Calculated properties

At the hybrid DFT (HSE06) level, tetragonal Hf1 Li2 P2 in P-4m2, No. 115 shows a computed electronic band gap of 1.14 eV.

According to r²SCAN+rVV10, hexagonal Ag7 Sn1 in P-6m2, No. 187 has a formation energy per atom of 0.00 eV per atom.